Compound	Symmetry	Case	Functional	Remark	Result	experiment
La2Te2BrCl	P21/c	2 + 2 superlattice	DFT-PBE	-	effective mass of electrons 0.55 mₑ	-
RbAu3PI	P3m1	-	DFT-PBEsol	-	a-axis lattice constant 5.872 angstrom; c 6.239 angstrom; mass density 7.436 g/cm^3; average nearest-neighbor distance ⟨dNN⟩ 2.591 angstrom	-
WMoCo3Ni3	P3m1	2 + 2 superlattice	revPBE	-	density of states N(E) averaged over approximately EF ± 0.4 eV 0.982 states/eV per atom	-
CeCuSn	P63/mmc	-	DFT-PBE	doubtful: it includes the strain energy of another functional's geometry	formation energy from the elements -0.4 eV per atom	-
ScTlS2	R-3m	-	DFT-PBEsol	-	effective mass of electrons 0.88 mₑ	-
Li2Mg2BiAs	P4mm	1 + 1 superlattice	DFT-PBEsol	-	calculated band-gap energy 0.0 eV	-
MgZnCd2O4	Pmma	2 + 2 superlattice	DFT-PBEsol	-	average distance from Mg to its 6 nearest neighbors 2.260 angstrom	-
PdRh	P-3m1	3 + 3 superlattice	DFT-PBEsol	-	mass density 12.42 g/cm^3; average nearest-neighbor distance ⟨dNN⟩ 2.673 angstrom; a-axis lattice constant 2.704 angstrom; c 13.26 angstrom; average distance from Pd to its 12 nearest neighbors 2.725 angstrom; average distance from Rh to its 12 nearest neighbors 2.686 angstrom	-
Sc2V2AlGaAs2	P21	2 + 2 superlattice	DFT-PBEsol	-	formation energy from the elements -0.5 eV per atom	-
Mg3Zn3S2Se4	P-4m2	1 + 1 superlattice	DFT (r2SCAN)	-	volume 23 Å³ per atom	-
Co2PdPtNi2	P3m1	1 + 1 superlattice	DFT (LDA)	-	magnetization M 0.9 Bohr magnetons per atom	-
anatase-type tin dioxide	-	-	DFT-PBEsol	-	mass density 6.050 g/cm^3; average nearest-neighbor distance ⟨dNN⟩ 2.065 angstrom; a-axis lattice constant 4.015 angstrom; c 10.26 angstrom; average distance from Sn to its 6 nearest neighbors 2.071 angstrom	SnO2 (tetragonal, P42/mnm): density 6.85 g/cm³ (298 K)